Computed values

the (11-20) trigonal CuInNi surface in P3m1, trigonal (6.3 Å film) was studied in LDA, where its average nearest-neighbor distance ⟨d_NN⟩ equals 2.498 Å, its film thickness t from the outermost nuclear positions equals 4.956 Å and its shortest interatomic distance equals 2.411 Å.
A 2D sheet of PtSe2 (platinum diselenide) was studied in PBEsol, where its E_vac − E_CBM equals 4.33 eV.
Within PET-OMat-S (machine-learned potential), CoNiCu in Imm2 is found to have a B_0 of 180 GPa.
Within LAK, a C dopant on a N site (CN) (site 2 of 4) in monoclinic ordered Ge1.5Si1.5N4 in C2, monoclinic (1 in 16) is found to have a total spin moment per cell of 1 μ_B and a maximum site-projected spin moment of 0.403 μ_B.